GGA-PBEsol gives Au2AgSn (P-6m2) (remark: without LO-TO splitting) a top optical phonon of 167 cm-1.